Calculations on the Er_Ga defect in corundum-type Ga2O3 with hybrid DFT (HSE06) yield a distance from the Er atom to its nearest neighbour, O (charge 0) of 2.10 Å and a displacement of the Er atom from the lattice site (charge 0) of 0.19 Å.
Calculations on the Er_Ti defect in tetragonal PbTiO3 [P4mm] with DD-RSH-CAM (remark: this charge state isn't settled) yield a distance from the Er atom to its nearest neighbour, O (charge +1) of 2.15 Å, a displacement of the Er atom from the lattice site (charge +1) of 0.06 Å, a distance from the Er atom to its nearest neighbour, O (charge 0) of 2.16 Å, a displacement of the Er atom from the lattice site (charge 0) of 0.01 Å, a distance from the Er atom to its nearest neighbour, O (charge -1) of 2.10 Å and a displacement of the Er atom from the lattice site (charge -1) of 0.10 Å.